Compound  Case  Functional  Remark  Result
the reaction MoBr4* + B* → MoBr3* + BBr* on Mo(110)  -  harmonic transition-state theory on r²SCAN+rVV10//rev-vdW-DF2  the same calculation in rev-vdW-DF2 missed its lab check on barriers; only an estimate, as no saddle converged; a reactant or product has no intact minimum; further bonds break past the saddle  log10 of the forward rate constant in s⁻¹ (200 °C, per site at unit coverages) 2.1; log10 of the forward rate constant in s⁻¹ (300 °C, per site at unit coverages) 3.9; log10 of the forward rate constant in s⁻¹ (400 °C, per site at unit coverages) 5.2
the reaction RuH2(PF3)3* → RuH2(PF3)2* + PF3* on Al-terminated RuAl(100)  -  harmonic transition-state theory on rev-vdW-DF2  this method missed its lab check on barriers  log10 of the forward rate constant in s⁻¹ (200 °C) 8.9; log10 of the forward rate constant in s⁻¹ (300 °C) 9.6; log10 of the forward rate constant in s⁻¹ (400 °C) 10.1
reaction Ti(CH3)2Cp2* + H* → Ti(CH3)2(Cp)* + CpH* on Al-terminated Al3Ti(110)  -  harmonic transition-state theory on RPBE//rev-vdW-DF2  only an estimate, as no saddle converged  log10 of the forward rate constant in s⁻¹ (200 °C, per site at unit coverages) -9.4; log10 of the forward rate constant in s⁻¹ (300 °C, per site at unit coverages) -5.4; log10 of the forward rate constant in s⁻¹ (400 °C, per site at unit coverages) -2.6; log10 of the backward rate constant in s⁻¹ (300 °C, per site at unit coverages) -3.3
decomposition of adsorbed cyclic CH(O)CHCHCHCH to adsorbed cyclopentadienyl and adsorbed atomic oxygen on the (101̄1) surface of ruthenium  -  harmonic transition-state theory on RPBE//rev-vdW-DF2  -  log10 of the forward rate constant in s⁻¹ (200 °C) 7.6; log10 of the forward rate constant in s⁻¹ (300 °C) 8.6; log10 of the forward rate constant in s⁻¹ (400 °C) 9.3; log10 of the backward rate constant in s⁻¹ (300 °C, per site at unit coverages) -3.1
the reaction Ni(CO)4* → Ni(CO)3* + CO* on Ni/Si-terminated NiSi(111) precovered with 2.6 Si per nm²  1.16 nm² cell  harmonic transition-state theory on RPBE//rev-vdW-DF2  only an estimate, as no saddle converged; may be too fast, as any rise to the separated fragments isn't counted; the reactant is unbound in this method, so this means little  log10 of the forward rate constant in s⁻¹ (200 °C) 0.0; log10 of the forward rate constant in s⁻¹ (300 °C) 2.0; log10 of the forward rate constant in s⁻¹ (400 °C) 3.5
the reaction RhCl(CO)2* + Si* → Rh(CO)2* + SiCl* on Rh(111)  -  harmonic transition-state theory on optB88-vdW//rev-vdW-DF2  the same calculation in rev-vdW-DF2 missed its lab check on barriers  log10 of the forward rate constant in s⁻¹ (200 °C, per site at unit coverages) 8.4; log10 of the forward rate constant in s⁻¹ (300 °C, per site at unit coverages) 9.1; log10 of the forward rate constant in s⁻¹ (400 °C, per site at unit coverages) 9.7; log10 of the backward rate constant in s⁻¹ (300 °C, per site at unit coverages) 7.0
the reaction SiH3F* → SiH2F* + H* on Si-terminated MnP-type RhSi(011) (axes b < a < c)  -  harmonic transition-state theory on rev-vdW-DF2  this method missed its lab check on barriers; no saddle was found on the path  log10 of the forward rate constant in s⁻¹ (200 °C) 11.0; log10 of the forward rate constant in s⁻¹ (300 °C) 11.7; log10 of the forward rate constant in s⁻¹ (400 °C) 12.2; log10 of the backward rate constant in s⁻¹ (300 °C, per site at unit coverages) 4.3; log10 of the reaction probability per collision from the gas (300 °C) -0.1
reaction between adsorbed Co(acac)2 and one oxygen adatom on Co(0001) yielding surface-bound Co(CH₃C(O)CHC(CH₂)O)(acac) and OH species  acac: acetylacetonate  harmonic transition-state theory on r²SCAN+rVV10//rev-vdW-DF2  the same calculation in rev-vdW-DF2 missed its lab check on barriers; its magnetic state may differ from rev-vdW-DF2's; the barrier may be too low, as DFT didn't follow the whole path  log10 of the forward rate constant in s⁻¹ (200 °C, per site at unit coverages) 7.3; log10 of the forward rate constant in s⁻¹ (300 °C, per site at unit coverages) 8.2; log10 of the forward rate constant in s⁻¹ (400 °C, per site at unit coverages) 8.9; log10 of the backward rate constant in s⁻¹ (300 °C, per site at unit coverages) 5.9
splitting of chemisorbed CH₃C(CH₂)CH₂ into adsorbed CH₃C(CH)CH₂ and a hydrogen adatom on Si-terminated Mo₃Si(110)  -  harmonic transition-state theory on r²SCAN+rVV10//rev-vdW-DF2  the same calculation in rev-vdW-DF2 missed its lab check on barriers  log10 of the forward rate constant in s⁻¹ (200 °C) 4.0; log10 of the forward rate constant in s⁻¹ (300 °C) 5.4; log10 of the forward rate constant in s⁻¹ (400 °C) 6.4; log10 of the backward rate constant in s⁻¹ (300 °C, per site at unit coverages) 6.6
the reaction MoOI* → MoI* + O* on Si-terminated tetragonal MoSi2(112)  -  harmonic transition-state theory on optB88-vdW//rev-vdW-DF2  the same calculation in rev-vdW-DF2 missed its lab check on barriers  log10 of the forward rate constant in s⁻¹ (200 °C) 2.7; log10 of the forward rate constant in s⁻¹ (300 °C) 4.5; log10 of the forward rate constant in s⁻¹ (400 °C) 5.7; log10 of the backward rate constant in s⁻¹ (300 °C, per site at unit coverages) 4.3
H-transfer step from adsorbed CH₃ to the Pt(111) surface, CH₃* → CH₂* + H*  -  harmonic transition-state theory on rev-vdW-DF2  this method missed its lab check on barriers  log10 of the forward rate constant in s⁻¹ (200 °C) 5.6; log10 of the forward rate constant in s⁻¹ (300 °C) 6.7; log10 of the forward rate constant in s⁻¹ (400 °C) 7.5; log10 of the backward rate constant in s⁻¹ (300 °C, per site at unit coverages) 7.4
splitting of chemisorbed SiHF₃ into adsorbed SiF₃ and a hydrogen adatom on Si-terminated CoSi₂(111)  -  harmonic transition-state theory on rev-vdW-DF2  this method missed its lab check on barriers; DFT didn't follow the whole path  log10 of the forward rate constant in s⁻¹ (200 °C) 6.5; log10 of the forward rate constant in s⁻¹ (300 °C) 7.4; log10 of the forward rate constant in s⁻¹ (400 °C) 8.1; log10 of the backward rate constant in s⁻¹ (300 °C, per site at unit coverages) -0.2; log10 of the reaction probability per collision from the gas (300 °C) -6.2
the reaction TiCl2* → TiCl* + Cl* on Si-terminated C54-TiSi2(111)  -  harmonic transition-state theory on optB88-vdW//rev-vdW-DF2  the same calculation in rev-vdW-DF2 missed its lab check on barriers  log10 of the forward rate constant in s⁻¹ (200 °C) 7.9; log10 of the forward rate constant in s⁻¹ (300 °C) 8.7; log10 of the forward rate constant in s⁻¹ (400 °C) 9.3; log10 of the backward rate constant in s⁻¹ (300 °C, per site at unit coverages) 10.4
F-transfer step from adsorbed CF₃ to the Ir(111) surface, CF₃* → CF₂* + F*  -  harmonic transition-state theory on RPBE//rev-vdW-DF2  -  log10 of the forward rate constant in s⁻¹ (200 °C) 8.2; log10 of the forward rate constant in s⁻¹ (300 °C) 8.9; log10 of the forward rate constant in s⁻¹ (400 °C) 9.4; log10 of the backward rate constant in s⁻¹ (300 °C, per site at unit coverages) 10.7
SiHI₂* ⟶ SiI₂* + H* at the Si-terminated (011) facet of PtSi (lattice constants b < a < c)  -  harmonic transition-state theory on rev-vdW-DF2  this method missed its lab check on barriers  log10 of the forward rate constant in s⁻¹ (200 °C) 8.8; log10 of the forward rate constant in s⁻¹ (300 °C) 9.5; log10 of the forward rate constant in s⁻¹ (400 °C) 10.1; log10 of the backward rate constant in s⁻¹ (300 °C, per site at unit coverages) 5.9
SiCl* + H* → HCl* + Si* on the silicon-terminated (101̄2) surface of TaSi₂  -  harmonic transition-state theory on r²SCAN+rVV10//rev-vdW-DF2  the same calculation in rev-vdW-DF2 missed its lab check on barriers  log10 of the forward rate constant in s⁻¹ (200 °C, per site at unit coverages) -7.9; log10 of the forward rate constant in s⁻¹ (300 °C, per site at unit coverages) -4.2; log10 of the forward rate constant in s⁻¹ (400 °C, per site at unit coverages) -1.6; log10 of the backward rate constant in s⁻¹ (300 °C, per site at unit coverages) 8.1
SiFI₃* ⟶ SiFI₂* + I* at the Si-terminated (011) facet of IrSi (lattice constants b < a < c)  -  harmonic transition-state theory on optB88-vdW//rev-vdW-DF2  the same calculation in rev-vdW-DF2 missed its lab check on barriers; no saddle, as the path falls straight to the products  log10 of the forward rate constant in s⁻¹ (200 °C) 12.5; log10 of the forward rate constant in s⁻¹ (300 °C) 12.5; log10 of the forward rate constant in s⁻¹ (400 °C) 12.4; log10 of the backward rate constant in s⁻¹ (300 °C, per site at unit coverages) -3.2; log10 of the reaction probability per collision from the gas (300 °C) 0.0
splitting of chemisorbed Ni(CH₂CHCH₂) into adsorbed Ni(CH₂CHCH) and a hydrogen adatom on Si-terminated NiSi₂(111)  -  harmonic transition-state theory on RPBE//rev-vdW-DF2  the barrier may be too low, as DFT didn't follow the whole path  log10 of the forward rate constant in s⁻¹ (200 °C) -6.2; log10 of the forward rate constant in s⁻¹ (300 °C) -2.8; log10 of the forward rate constant in s⁻¹ (400 °C) -0.5; log10 of the backward rate constant in s⁻¹ (300 °C, per site at unit coverages) 5.1
the reaction Si(CH3)(OC(CH3)(CHC(CH3)(O)))* → SiOC(CH3)(CHC(CH3)(O))* + CH3* on Ni(111)  -  harmonic transition-state theory on rev-vdW-DF2  this method missed its lab check on barriers  log10 of the forward rate constant in s⁻¹ (200 °C) -2.3; log10 of the forward rate constant in s⁻¹ (300 °C) 0.4; log10 of the forward rate constant in s⁻¹ (400 °C) 2.3; log10 of the backward rate constant in s⁻¹ (300 °C, per site at unit coverages) 5.7
the reaction CH3Br* → CH3* + Br* on Si-terminated NbSi2(10-12)  -  harmonic transition-state theory on rev-vdW-DF2  this method missed its lab check on barriers  log10 of the forward rate constant in s⁻¹ (200 °C) 7.0; log10 of the forward rate constant in s⁻¹ (300 °C) 8.1; log10 of the forward rate constant in s⁻¹ (400 °C) 8.9; log10 of the backward rate constant in s⁻¹ (300 °C, per site at unit coverages) -7.9; log10 of the reaction probability per collision from the gas (300 °C) -3.0
surface reaction Al(CH₃)(ads) + H(ads) → Al(ads) + CH₄(ads) on Cu(111)  -  harmonic transition-state theory on RPBE//rev-vdW-DF2  -  log10 of the forward rate constant in s⁻¹ (200 °C, per site at unit coverages) -7.2; log10 of the forward rate constant in s⁻¹ (300 °C, per site at unit coverages) -3.7; log10 of the forward rate constant in s⁻¹ (400 °C, per site at unit coverages) -1.2; log10 of the backward rate constant in s⁻¹ (300 °C, per site at unit coverages) -0.8
CH₃CH(CH₃)NCHCHNC(CH)CH₃(a) → CH₃C(CH)NCHCHNC(CH₃)CH₃(a) + H(a) on NiAl(110)-Al/Ni  -  harmonic transition-state theory on RPBE//rev-vdW-DF2  -  log10 of the forward rate constant in s⁻¹ (200 °C) 2.4; log10 of the forward rate constant in s⁻¹ (300 °C) 4.3; log10 of the forward rate constant in s⁻¹ (400 °C) 5.6; log10 of the backward rate constant in s⁻¹ (300 °C, per site at unit coverages) 3.5
CH₃C(CH₂)NH₂* → CH₂C(CH₂)NH₂* + H* on the Al-terminated θ-CuAl₂(001) surface  -  harmonic transition-state theory on RPBE//rev-vdW-DF2  -  log10 of the forward rate constant in s⁻¹ (200 °C) -0.3; log10 of the forward rate constant in s⁻¹ (300 °C) 2.2; log10 of the forward rate constant in s⁻¹ (400 °C) 3.9; log10 of the backward rate constant in s⁻¹ (300 °C, per site at unit coverages) 4.4; log10 of the reaction probability per collision from the gas (300 °C) -9.0
C₂H₅(a) → C₂H₄(a) + H(a) on CoSi(100)-Co/Si  -  harmonic transition-state theory on rev-vdW-DF2  this method missed its lab check on barriers  log10 of the forward rate constant in s⁻¹ (200 °C) 7.1; log10 of the forward rate constant in s⁻¹ (300 °C) 8.2; log10 of the forward rate constant in s⁻¹ (400 °C) 8.9; log10 of the backward rate constant in s⁻¹ (300 °C, per site at unit coverages) 7.7